First-principles data

With DD-r2SCANH with spin-orbit coupling, we obtain for Li<sub>2</sub>InGaSe<sub>4</sub> (I-4) a bandgap difference (lowest direct − fundamental, DD-r2SCANH) of 0.00 eV.